First-principles data

the reaction CO2* → CO* + O* on Ir(211) precovered with 9.1 O per nm², 1.09 nm² cell; RPBE//rev-vdW-DF2 (remark: the layer rearranges into a higher form than its reference, and a lower one may exist; the layer has a lower arrangement that the search missed; the search may have missed a lower arrangement of the layer); reverse barrier referenced to the products adsorbed separately 1.12 eV
β-gallium oxide in C2/m, substitutional S impurity at the O site next to a substitutional Fe impurity at the Ga site (SO–FeGa), charge +2, spin 5/2, on the O site with 3 Ga at a mean 1.91 Å and the Ga site with 6 O at a mean 2.00 Å, about C1 symmetry, nucleus: O with 3 Ga at 1.89 to 2.07 Å and 1 Fe at 2.10 Å, 2.1 Å from the atom with the most spin; PBEsol on HSE06 geometries; isotropic part of the ¹⁷O hyperfine tensor -9.31 MHz; axial component of the ¹⁷O hyperfine tensor, (A∥ − A_iso)/2 -2.18 MHz; ¹⁷O NQCC -2.25 MHz; ∫(ρ↑ − ρ↓) dV over the atom's Voronoi cell 0.090 electrons
amorphous Si2N2O surface with NH2, OH and NH densities of 1.7, 3.4 and 3.4 nm⁻², respectively, surface O atom (bonded to Si, and to Al of the adsorbate; accepting an H bond from N; 0.4 Å below the adsorbate-free surface's top heavy atom) beside intact adsorbed AlCl3, surface coverage 0.85 nm⁻²; HSE06 ΔSCF on r2SCAN+rVV10 geometries (remark: its lab check passed, but had no case like this; one small patch, and a learned potential made the glass; the surface is metastable, as it has a lower form; a bond of the surface opens); O 1s core-level binding energy (CLBE, from the surface's pre-adsorption vacuum level, aligned to one measured peak) 535.76 eV; O 1s binding energy shift relative to the substrate peak -0.56 eV
reaction 2 AlH3(N(CH3)3)(g) + WO2Cl2(g) → W(s) + 2 AlCl(g) + 4/3 N(CH3)3(g) + 2 CO(g) + 6 H2(g) + 1/3 N2(g); RPBE//rev-vdW-DF2 (remark: this method missed its lab check, putting depositions too far uphill); electronic reaction energy ΔEr 5.12 eV; thermodynamic driving force as ΔG of reaction at 200 °C, each gas at 1 bar -1.28 eV; thermodynamic driving force as ΔG of reaction at 300 °C, each gas at 1 bar -2.43 eV; thermodynamic driving force as ΔG of reaction at 400 °C, each gas at 1 bar -3.58 eV
molybdenum (Mo) in Im-3m, W randomly substituted for Mo, defect-to-lattice-site ratio 12.0:100; r2SCAN on PBEsol geometries; DOS at EF 0.50 states/(eV atom)
amorphous HfO2 with 6.7 F per nm², F atom (bonded to Hf of the surface) of reacted HF (split into F (on Hf) and H (on O)), coverage 0.84 per nm²; PBEsol ΔSCF on r2SCAN+rVV10 geometries (remark: its lab check passed, but had no case like this; one small patch, and a learned potential made the glass; the surface is metastable, as it has a lower form; other products may be lower); F 1s core-level binding energy (CLBE, from the surface's pre-adsorption vacuum level, aligned to one measured peak) 689.43 eV
the reaction AlH2(EtCp)* → AlH(EtCp)* + H* on Al-terminated NiAl(100); RPBE//rev-vdW-DF2 (remark: an adsorbate's ring lies on the surface, and has nearly left its metal); barrier height from the adsorbed reactant to the transition state 0.68 eV
monoclinic ZrO2 in P21/c, Nb on Zr's site next to a vacancy of O, in its lowest form at each charge; HSE06 hybrid DFT (remark: not checked against measurements); (0/−) CTL above the VBM 4.58 eV; ∂(ε(0/-1) − E_VBM)/∂P 16 meV/GPa; rate of change with pressure of EC − ET for the (0/-1) level -19 meV/GPa
ordered Hf0.5Zr0.5O2 in Pc, vacant O site next to a substitutional La impurity at the Hf site (VO–LaHf), polar orthorhombic phase, Hf and Zr in alternate (001) planes, charge +1, on the O site with 2 Hf at 2.04 to 2.13 Å and 1 Zr at 2.17 Å, atom: Hf with 6 O at 1.99 to 2.23 Å, 2.4 Å from the defect; HSE06 ΔSCF on r2SCAN geometries (remark: such values missed their lab check, which had only other elements; the frozen core may make Hf's shifts 10 to 20% too large); EB(Hf 4f) − EB(Hf 4f, perfect crystal) 0.18 eV
a-InGaO (In:Ga = 2:1), O atom (bonded to 3 In and 1 Ga; 3.55 Å from the defect) at interstitial H (charge -1; as a hydroxyl; nearest metals In at 2.4 Å, In at 2.5 Å, In at 2.5 Å, In at 2.9 Å and Ga at 3.2 Å); r2SCAN meta-GGA (remark: such values missed their lab check; a learned potential made the glass; it may ionize in a larger cell; metals trap two of the electrons, and in HSE06 such forms are almost never as stable as charge +1; includes a lasting rearrangement of the glass); NQCC C_Q for ¹⁷O 3.05 MHz; EFG tensor asymmetry 0.77
wurtzite Al0.75Sc0.25N with oxygen substituted on 6.25% of anion sites and a compensating cation-vacancy concentration of 2.08% of cation sites, film orientation (0001), -3% biaxial strain, single quasi-random Al35Sc12N45O3 supercell, lowest unconstrained path located for switching 48 formula units; DFT-LDA (remark: not checked against measurements); ferroelectric switching barrier 80.4 meV per formula unit
a-SiO2, surface OH number density = 4.1 per nm², etch step (*O)2SiF2 + HF(g) + NH3(g) → (*O)SiF3 + *OH + NH3(g) (HF breaking the Si-O back bond, with NH3 as the proton's relay; once the site has reacted with 1 HF), initial Si site coordination: 2 F at 1.57/1.57 Å + 2 O at 1.61/1.61 Å, A_cell = 1.45 nm²; ωB97M-V//r2SCAN+rVV10 with a CCSD(T) cluster correction (remark: r2SCAN+rVV10 missed its lab check on barriers; one patch of a glass that a learned potential made; one site of one small amorphous model; the surface is metastable, as it has a lower form); activation energy Ea, referenced to the adsorbed state 0.58 eV; transition-state energy relative to the separated reactants -0.78 eV; reverse reaction barrier with an intermediate as the initial state 0.34 eV
pre-reactive complex for the oxidative addition reaction RhCl3 + Si2H6 → Rh(SiH3)2Cl3 in the gas phase, calculated as a singlet; PBE0-D3(BJ)//ωB97X-D3(BJ) (remark: not checked against measurements; a ground state's spin is unsure); enthalpy relative to the separated reactants at 298 K -88.7 kJ mol⁻¹
adsorbate-free Ru(0001), surface Ru atom (bonded to 9 Ru, and to N of the adsorbate; 0.1 Å above the adsorbate-free surface's top heavy atom; one of 3 alike) beside intact adsorbed Ta(NtBu)(NEt2)3, surface coverage 0.63 nm⁻²; r2SCAN+rVV10; shortest Ru-Ru bond distance 2.65 angstrom; maximum Ru–Ru bond length 2.81 angstrom; Ru–N bond length to the adsorbate 2.18 angstrom
amorphous In-Zn oxide (In:Zn = 5:1), O atom (bonded to 4 In; 3.46 Å from the defect) at interstitial H (charge +1; as a hydroxyl; nearest metals In at 2.6 Å, In at 2.8 Å, In at 2.9 Å, In at 2.9 Å and In at 3.1 Å); r2SCAN meta-GGA (remark: such values missed their lab check; a learned potential made the glass); NQCC C_Q for ¹⁷O -3.43 MHz; EFG tensor asymmetry 0.84
CO2 on bare La2O3(0001) in its hexagonal polymorph, 0.83 intact molecules per nm²; RPBE-D3//r2SCAN+rVV10 (remark: a bond of the surface opens); energy of adsorption, negative when adsorption is favorable -0.56 eV